{"formula": "monoclinic IGZO", "sg": "P2/m", "case": "Sn atom occupying a Ga lattice site complexed with a N atom occupying an O lattice site (Sn(Ga)–N(O)), Ga and Zn ordered in rows, charge +1, spin 1/2, on the O site with 2 Ga and 2 Zn at a mean 2.03 Å, about C1 symmetry, nucleus: Zn with 3 O at 1.95 to 1.99 Å and 1 N at 1.98 Å, 1.98 Å from the atom with the most spin", "xc": "PBEsol on HSE06 geometries", "remark": "the isotropic part lacks core polarization", "⁶⁷Zn isotropic hyperfine interaction A_iso [MHz]": -17.3, "⁶⁷Zn anisotropic hyperfine constant b (A∥ = a + 2b) [MHz]": -2.44}
{"formula": "substitutional N on the O site in amorphous In-Zn-O (In:Zn = 1:5)", "case": "average over sites", "xc": "HSE06", "remark": "a learned potential made the glass; not checked against measurements, and a related check on crystals missed; a single hole may be bound too weakly", "U_eff [eV]": -0.29}
{"formula": "dissociation of Mo(HI)(NH)I2* into Mo(NH)I2* and HI* on Mo/N-terminated β-Mo2N(001)", "xc": "r2SCAN+rVV10//rev-vdW-DF2", "remark": "this method puts whole depositions too far uphill; a bond is so stretched that an adsorbate may be little more than its pieces; the program warned about an electronic state", "reaction energy at infinite separation of the adsorbed species [eV]": -0.21}
{"formula": "dissociative electron ionisation of isolated IrH(CO)4 (products: IrH(CO)3, CO⁺, 2 e⁻)", "xc": "PBE0-D3(BJ)//ωB97X-D3(BJ)", "remark": "not checked against measurements", "thermodynamic threshold energy at 0 K [eV]": 15.31}
{"formula": "α-AlF3(11-20)", "case": "ligand transfer F* + HCl → Cl* + HF, which hands Cl to a top Al atom (originally bonded to 5 F), 1.39 nm² cell", "xc": "HSE06-D3(BJ)//r2SCAN+rVV10", "remark": "r2SCAN+rVV10 missed its lab check on barriers; a lower path may exist", "intrinsic barrier from the adsorbed state [eV]": 0.48, "energy of the transition state relative to the isolated reactants [eV]": -0.28, "reverse barrier from the adsorbed products [eV]": 0.65, "overall activation barrier including product desorption (maximum energy increase from any state to a subsequent one) [eV]": 1.12}
{"formula": "La,Ti-codoped m-ZrO2 (P21/c), 12.5% La and 6.25% Ti per cation site, compensating V_O on 3.12% of O sites", "case": "σ = 0, single SQS configuration, Zr26La4Ti2O62", "xc": "LDA", "remark": "not checked against measurements", "min(a_pc, b_pc, c_pc) [angstrom]": 5.133, "length of the middle pseudocubic axis [angstrom]": 5.186, "max(a_pc, b_pc, c_pc) [angstrom]": 5.294}
{"formula": "beta-silicon nitride", "sg": "P63/m", "case": "Fe atom occupying a Si lattice site (Fe(Si)), charge 0, spin 2, about Cs symmetry, nucleus: N with 2 Si at 1.70 to 1.71 Å and 1 Fe at 1.86 Å, 1.86 Å from the atom with the most spin, mean of 2 alike", "xc": "r2SCAN on HSE06 geometries", "remark": "the ground state is unsure; in a test radical the isotropic part was over 25% off the all-electron value", "¹⁴N isotropic hyperfine coupling constant [MHz]": 6.98, "¹⁴N anisotropic hyperfine constant b (A∥ = a + 2b) [MHz]": 1.40}
{"formula": "a-InGaZnO (In:Ga:Zn = 10:1:1) with one O atom replaced by Cl", "case": "3-fold O site, pre-defect bonds to In of 2.01/2.12/2.14 Å", "xc": "HISS", "remark": "a learned potential made the glass; not checked against measurements; one site in one model", "charge-state transition level (+/-) under the CBM [eV]": -0.51}
{"formula": "amorphous SiO2 with a methylated surface, used as a model of SiOCH, having 2.8 Si-CH3 and 1.4 OH per square nanometer", "case": "reaction [C2H3O2]* + MoO2Cl2 → Cl* + [C2H3O2]MoO2Cl at a full inhibitor layer of acetic acid (bound by AcOH + OH* → C2H3O2* + H2O; 0.7 per nm²), surface cell area 1.45 nm²", "xc": "ωB97M-V//r2SCAN+rVV10", "remark": "not checked against measurements; an unconfirmed saddle; one patch of a glass that a learned potential made; the slab may have a lower form", "apparent barrier (transition state vs. separated reactants) [eV]": 0.83, "transition-state energy relative to the adsorbed state [eV]": 1.43}
{"formula": "gaseous InMe2(CF3)", "case": "name: dimethyl(trifluoromethyl)indium", "xc": "ωB97M-V without VV10//ωB97X-D3(BJ)", "remark": "not checked against measurements", "mean electronic polarisability at zero frequency [Å^3]": 11.5}
{"formula": "a-Si:H (10% H, H12Si108 cell)", "case": "one Ne atom, most stable location in one simulation box, center-to-nearest-atom distance in undisturbed glass: 2.24 Å, shortest contact: Ne···H 2.36 Å", "xc": "rev-vdW-DF2 on r2SCAN+rVV10 geometries", "remark": "not checked against measurements; a learned potential made the glass", "energy of solution from the gas phase (negative if energetically favourable) [eV]": 0.02}
{"formula": "an adatom of O on free-standing monolayer h-BN", "xc": "dielectric-dependent range-separated hybrid r2SCAN", "remark": "a charge is only barely stable", "ground-state charge for electron chemical potential at midgap [e]": 0.00, "upper limit of the stable charge-state range [e]": 0.00, "lower limit of the stable charge-state range [e]": -2}